{"formula": "oxygen-vacancy–nitrogen complex near the interface of an amorphous HfO2 film on amorphous InGa3Zn2O8", "case": "at a depth of 1.0 Å in amorphous HfO2 from interface 1", "xc": "DFT-HSE06", "remark": "one site in one model; includes a wider rearrangement of the stack; a lower structure may be missing; not checked against measurements", "passivation reaction energy at the midgap Fermi level of amorphous InGa3Zn2O8, chemical potential set by N2 molecules (negative if exothermic) [eV]": 1.13, "passivation energy relative to NH3 less 3/2 H2, EF at midgap of amorphous InGa3Zn2O8 (negative if exothermic) [eV]": 2.24}
{"formula": "oxygen-vacancy–nitrogen complex near the interface of an amorphous Al2O3 film on amorphous InGaZnO4", "case": "at a depth of 0.7 Å in amorphous InGaZnO4 from interface 2", "xc": "DFT-r2SCAN", "remark": "one site in one model; a lower structure may be missing; not checked against measurements", "passivation reaction energy at the midgap Fermi level of amorphous InGaZnO4, chemical potential set by N2 molecules (negative if exothermic) [eV]": 2.07, "passivation energy relative to NH3 less 3/2 H2, EF at midgap of amorphous InGaZnO4 (negative if exothermic) [eV]": 3.06}